monoclinic KO₄Rb₂U [C2/m, no. 12] by r²SCAN+U => unsigned on-site spin magnetic moment (U, w/ SOC) 0.79 μB
NbCoRuIr [Pmmm] by r²SCAN => unsigned on-site spin magnetic moment (Co, w/ SOC) 1.37 μB